DFT results

C12H24MnN6O2S4 (P21/c), at 4 gigapascals
functional: r²SCAN+D3(BJ)
frequency of the lowest Γ-point optical mode (negative values denote imaginary frequencies): 46.47 1/cm

NaAg3HfS4 (P-42m)
functional: TPSSh
remark: doubtful: it includes the strain energy of another functional's geometry
total-energy difference E − E(ordered P-43m): 143.3 meV/atom

La2Mo2C3 (C2/m)
functional: DFT-r2SCAN
cell volume per atom: 17.4 Å³/atom

intermetallic Fe2Co3 (P3m1), [0001] axis strained uniaxially by -2%
functional: EAM (force field)
cell volume per atom: 11.2 Å³/atom

intermetallic K2CdPb (Cmcm)
functional: SG4
enthalpy of formation: -0.10 eV per atom

intermetallic Ni2Al (I4/mcm)
functional: DFT-PBEsol
enthalpy of formation: -0.20 eV per atom

intermetallic CuAl8 (I4/mmm)
functional: DFT-HSE06
enthalpy of formation: -0.02 eV per atom

TaNbI6Br2 (C2), uniaxial ε_[010] = +1.5%, ε⊥ = 0
functional: GLLB-SC
theoretical Eg: 0.88 eV

intermetallic Y3ScIn4 (Im-3m)
functional: DFT-PBEsol
DOS within ~0.2 eV of EF: 0.502 states/eV per atom

intermetallic NiAu (Pm-3m), lattice fixed to that of PdAu
functional: TPSS
DOS within ~0.2 eV of EF: 1.369 states/eV per atom
average Fermi velocity: 2.324 10⁵ m/s
spin polarization P close to the Fermi level: -69.29 %
largest on-site spin moment: 0.395 Bohr magnetons

intermetallic LiTiIrSn (F-43m), lattice fixed to that of LiHfIrSn
functional: BLYP
bulk elastic modulus: 96 GPa

Ag2HfSe3 (C2/m), at 2 GPa
functional: DFT-r2SCAN
conduction-band effective mass: 1.58 m0